| Formula | Space group | Case | Theory | Remark | Ge-O-Ge angle [°] |
|---|---|---|---|---|---|
| diamond-cubic germanium | Fd-3m | (N_{Ge} + O_{i}) complex, at the measured lattice, charge 0, C1 symmetry, atom: the defect's O, with 2 Ge as neighbours | r²SCAN | the cell may be too small | 137 |